First-principles data

crystal	theory	remark	result
the reaction N2H4* + O* → NH2NH* + OH* on Ru(10-11)	harmonic transition-state theory on optB88-vdW//rev-vdW-DF2	the same calculation in rev-vdW-DF2 missed its lab check on barriers; the barrier may be too low, as DFT didn't follow the whole path	log10 of the forward reaction rate per site in s⁻¹ at unit coverages and 200 °C 8.0; log10 of the forward reaction rate per site in s⁻¹ at unit coverages and 300 °C 8.8; log10 of the forward reaction rate per site in s⁻¹ at unit coverages and 400 °C 9.3; log10 of the reverse rate constant in s⁻¹ at 300 °C, per site at unit coverages 6.4
the reaction OH* → H* + O* on Mo(321)	harmonic transition-state theory on optB88-vdW//rev-vdW-DF2	the same calculation in rev-vdW-DF2 missed its lab check on barriers	200 °C forward rate constant, log10(k/s⁻¹) 5.0; 300 °C forward rate constant, log10(k/s⁻¹) 6.4; 400 °C forward rate constant, log10(k/s⁻¹) 7.3; log10 of the reverse rate constant in s⁻¹ at 300 °C, per site at unit coverages -1.1